Computed values

| Crystal | System | Functional | Remark | q_Bader(attacked Ca) [e] | net Bader charge on the departing O [e] | net atomic charge of the molecule's N from Bader analysis [e] | net Bader charge on the transferring H [e] |
|---|---|---|---|---|---|---|---|
| amorphous CaMgSi2O6 | reaction Ca-O + NH3 → Ca-NH2 + H-O of one molecule with one Ca-O bond, at one 2.41 Å bond picked as typical, with the attacked Ca bonded to 7 O, and the leaving O to 1 Si and 3 Ca at angles of 98°, 101° and 161° to the bond, in the product | r²SCAN+rVV10 | a learned potential made the glass; other bonds change too; the attacked bond doesn't fully break | 1.60 | -1.46 | -1.52 | 0.62 |